Computed values

## low-density a-InGaZnO₄ (ρ = 5.53 g/cm³), O atom (bonded to 1 In, 2 Ga and 1 Zn at 1.91 to 2.39 Å), defect-free, melt-quenched sample 5
LAK on r2SCAN geometries results
remark: such values missed their lab check; a learned potential made the glass
¹⁷O C_Q: -2.06 MHz